Simulation summary

| crystal | case | theory | remark | energy of the final state relative to the neutral passivated site alone and H2 in the gas [eV] |
|---|---|---|---|---|
| unsaturated bond on a Ge atom bonded to three other Ge atoms, close to the interface of Al2O3 on Ge(001) | 0.7 Å into the Ge from interface 1, the upper (001) face of Ge against Al2O3, total charge 0, reaction: Ge-H + H′2 → Ge-H′ + HH′ | r²SCAN+rVV10 | one path at one site in one model; an end point may not be fully relaxed; not checked against measurements | -0.02 |
| N dangling bond (backed by two Si) near the interface of Si3N4 on Si(001) | 3.0 Å into the amorphous Si3N4 from interface 1, total charge 0, reaction: N-H + H′2 → N-H′ + HH′ | r²SCAN+rVV10 | one path at one site in one model; the products have a lower arrangement; not checked against measurements | 0.62 |
| dangling bond on a Ga atom back-bonded to two As and one O, near the interface between Al2O3 and In0.5Ga0.5As(001) terminated by cations | 0.5 Å into the In0.5Ga0.5As from interface 2, the lower cation-terminated (001) face of In0.5Ga0.5As against Al2O3, total charge 0, reaction: among the atoms of Ga-H + H′2, a step that breaks In-H and H-H and forms Ga-H, In-O and H-H | HISS | one path at one site in one model; not checked against measurements | 0.21 |